AuCuPdMg [Pmmm] | r²SCAN | size of the Pd NMR quadrupolar coupling C_Q: 91.8 MHz | Pd NQR frequency ν_NQR (highest line): 26.6 MHz | V_zz(Cu): -2.49 ×10²¹ V/m² | EFG asymmetry (Cu): 0.50 | size of the Cu NMR quadrupolar coupling C_Q: 13.3 MHz | Cu NQR frequency ν_NQR (highest line): 6.90 MHz
Mg2La3Ca [P4/mmm] | r²SCAN | size of the Mg NMR quadrupolar coupling C_Q: 0.421 MHz | Mg NQR frequency ν_NQR (highest line): 0.126 MHz
Ir6CrMo [P-6m2] | r²SCAN | size of the Cr NMR quadrupolar coupling C_Q: 1.33 MHz | Cr NQR frequency ν_NQR (highest line): 0.666 MHz
HfAgLiCl6 [P-31c] | r²SCAN | size of the Cl NMR quadrupolar coupling C_Q: 14.5 MHz | Cl NQR frequency ν_NQR (highest line): 7.80 MHz
Co2CaB2 [Fddd] | r²SCAN | size of the Co NMR quadrupolar coupling C_Q: 23.2 MHz | Co NQR frequency ν_NQR (highest line): 4.78 MHz | V_zz(B): 1.07 ×10²¹ V/m² | EFG asymmetry (B): 0.76 | size of the B NMR quadrupolar coupling C_Q: 1.05 MHz | B NQR frequency ν_NQR (highest line): 0.574 MHz
PtPdV2 [Cmmm] | r²SCAN | size of the Pd NMR quadrupolar coupling C_Q: 40.8 MHz | Pd NQR frequency ν_NQR (highest line): 11.6 MHz
PtPdMo3N [P213] | r²SCAN | size of the N NMR quadrupolar coupling C_Q: 0.234 MHz | N NQR frequency ν_NQR (highest line): 0.175 MHz
C3H3MnNaO6 [P213] | r²SCAN+U+rVV10 | size of the Mn NMR quadrupolar coupling C_Q: 7.30 MHz | Mn NQR frequency ν_NQR (highest line): 2.19 MHz | V_zz(H): 2.50 ×10²¹ V/m² | EFG asymmetry (H): 0.04 | size of the H NMR quadrupolar coupling C_Q: 0.173 MHz | H NQR frequency ν_NQR (highest line): 0.131 MHz